* triclinic MgCdZnSe2S [P1, No. 1], P1 configuration, 56% heteroatomic pairs: DFT-HSE06 computed VBM–CBM gap 2.54 eV
* trigonal Mg2SiS4 [P-3m1, No. 164]: DD-RSH-CAM computed smallest direct gap 3.889 eV
* hexagonal Sc3RuCoGa4 [P-6, No. 174], (0001) biaxial strain, ε = -0.8%: MS0 DOS within ~0.2 eV of EF 0.533 states/eV per atom
* orthorhombic Pt7LiCu4 [Pmm2, No. 25]: optB88-vdW (remark: doubtful: it includes the strain energy of another functional's geometry) enthalpy of formation -0.17 eV atom⁻¹